VSeTe, freestanding sheet, +3% uniaxial strain along a shortest lattice vector, other dimensions held by r2SCAN+rVV10 => maximum spin magnetic moment on a single atom 1.279 μB, strain energy E_s 7.047 meV per atom, uniaxial membrane stress (negative in compression) 2.122 N/m